DFT results

decomposition of surface-bound BF2 to surface-bound BF and fluorine adatom on Pt(111) by harmonic transition-state theory on RPBE//rev-vdW-DF2 → log10(k_f/s⁻¹) at 200 °C -3.0, log10(k_f/s⁻¹) at 300 °C -0.3, log10(k_f/s⁻¹) at 400 °C 1.6, log10 of the reverse rate coefficient in s⁻¹ per surface site at 300 °C, for unit coverages of the reacting species 9.9